Simulation summary

Formula  Symmetry  Case  Functional  Remark  Result
β-titanium tribromide  -  +3.6% biaxial strain in the (0001) plane  LDA  -  net moment 0.04 μB/atom
Cd2SeTe  P3m1  at 2 GPa  bond-order (force field)  -  volume 29.2 Å³/atom
monoclinic zirconium titanium oxide (ZrTi3O8)  Cm  -2% biaxial strain in the (100) plane  revPBE  doubtful  mean electron mass 1.80 m_e
cubic titanium disulfide  -  -  PET-OMAD-S+D3(BJ) (machine-learned potential)  -  lowest optical phonon at the zone centre (negative if imaginary) 127.6 cm⁻¹
defect chalcopyrite zinc indium selenide  -  -  GGA-PBEsol  -  lowest optical phonon at the zone centre (negative if imaginary) 64.89 cm⁻¹
monoclinic iridium platinum nickel silicide (Ir2PtNiSi4)  Pm  -1% biaxial strain in the (100) plane  GGA-PBEsol  -  volume 13.7 Å³/atom
trigonal SbBN2  P3m1  -  SevenNet-l3i5 (machine-learned potential)  -  elastic constant C11 175.8 GPa; elastic constant C12 175.6 GPa; elastic constant C13 -5.54 GPa; elastic constant C33 299.6 GPa; elastic constant C44 -14.00 GPa
orthorhombic GeSiO4  Imm2  at 7.5 GPa  rigid-ion Morse (force field)  -  volume 16.8 Å³/atom